Computed values

| Crystal | Space group | System | Functional | Remark | Log10 of the vacancies per host atom needed to trap half of the N (100 °C) | Log10 of the vacancies per host atom needed to trap half of the N (400 °C) | Log10 of the vacancies per host atom needed to trap half of the N (800 °C) |
|---|---|---|---|---|---|---|---|
| CoSi | P2₁3, No. 198 | bound N–vacancy pair, with the vacancy on the Co site, | r2SCAN meta-GGA | not checked against measurements | -10.6 | -6.0 | -3.9 |